Al₃GaN₃P [Cm, No. 8]; PBEsol; average DOS within approximately ±0.2 eV of the Fermi level: 0.046 states/eV per atom; shear modulus (VRH average): 73.79 GPa; VRH Young's modulus: 189.2 GPa; Poisson's ratio (Voigt–Reuss–Hill average): 0.282; empirically estimated Vickers hardness: 11.14 GPa; speed of sound (longitudinal, polycrystalline): 8.201 km/s
Pt₃AgCa₂ [R3̄m, No. 166]; r²SCAN (remark: without LO-TO splitting); maximum zone-center phonon frequency (no LO-TO splitting): 234 cm-1
Mg3Zn2STe4 [Cm]; r²SCAN; formation energy: -0.94 eV/atom
KHS [P21/m], -2.4% biaxial strain in the (001) plane; BEEF-vdW; ΔE vs. the undeformed cell: 3.837 meV/atom; half-trace of the in-plane stress tensor (compression negative): -0.979 GPa
Ag₃La₂Ba [P4/mmm, No. 123]; HSE06 (remark: without LO-TO splitting); maximum zone-center phonon frequency (no LO-TO splitting): 100 cm-1
K₂H₂S [C2/c, No. 15]; HSE06; theoretical E_g (direct): 4.894 eV
Li4AgAu3O4 [C2/m]; SevenNet-l3i5 (machine-learned potential) (remark: without LO-TO splitting); maximum zone-center phonon frequency (no LO-TO splitting): 484 cm-1
OsRbCsO₄ [I4̄, No. 82]; HSE06; theoretical E_g (direct): 2.821 eV; shear modulus (VRH average): 3.50 GPa; VRH Young's modulus: 9.71 GPa; elastic constant C11: 25.66 GPa; elastic constant C12: 10.98 GPa; elastic constant C13: 10.22 GPa
Ru₄CaSrP₄ [Cmmm, No. 65]; LAK; average DOS within approximately ±0.4 eV of the Fermi level: 0.288 states/eV per atom
SrPd2In [P63/mmc], +1% uniaxial strain along [11-20], other dimensions held; r²SCAN; lowest zone-center optical phonon frequency (negative if imaginary): 35.75 cm-1
MgOF [C2/m, No. 12]; HSE06; theoretical bandgap energy: 5.95 eV
AlB₂N₃ [Imm2, No. 44], -1% uniaxial strain parallel to [010]; r²SCAN (remark: without LO-TO splitting); maximum zone-center phonon frequency (no LO-TO splitting): 962 cm-1